First-principles data

With r2SCAN+rVV10, we obtain for MnPS3 in R-3 (at 300 K) a median heat-carrier speed in the least thermally conductive direction of 1.9 km s⁻¹ and a median relaxation time τ of the heat carriers in the most thermally resistive direction of 67 ps.
Calculations on K2Zr(BO3)2 in R-3m (at 600 K) with r2SCAN yield a median heat-carrier speed in the least thermally conductive direction of 2.2 km s⁻¹ and a median relaxation time τ of the heat carriers in the most thermally resistive direction of 1.9 ps.
With r2SCAN+rVV10, we obtain for MnZrSe4 in C2/m (at 600 K) a median heat-carrier speed in the least thermally conductive direction of 1.2 km s⁻¹ and a median relaxation time τ of the heat carriers in the most thermally resistive direction of 19 ps.
With r2SCAN+rVV10, we obtain for epsilon-InSe in P-6m2, no. 187 (at 300 kelvin) a v_median of heat carriers along the axis of largest κ of 1.3 km s⁻¹ and a median heat-carrier lifetime in the most thermally conductive direction of 43 ps.
With r2SCAN, we obtain for AlNaP2S6 in Fdd2, no. 43 (at 300 kelvin) a v_median of heat carriers along the axis of largest κ of 2.2 km s⁻¹ and a median heat-carrier lifetime in the most thermally conductive direction of 9.6 ps.
Calculations on MgAs2O4 in P42/mbc (at 600 K) with r2SCAN yield a median heat-carrier speed in the least thermally conductive direction of 2.1 km s⁻¹ and a median relaxation time τ of the heat carriers in the most thermally resistive direction of 5.5 ps.
Calculations on Al4GeO8 in C2/m, no. 12 (at 600 kelvin) with r2SCAN yield a v_median of heat carriers along the axis of largest κ of 3.7 km s⁻¹ and a median heat-carrier lifetime in the most thermally conductive direction of 2.5 ps.
Calculations on CaFe2O4-type BaDy2O4 (at 300 kelvin) with r2SCAN yield a v_median of heat carriers along the axis of largest κ of 2.0 km s⁻¹ and a median heat-carrier lifetime in the most thermally conductive direction of 7.0 ps.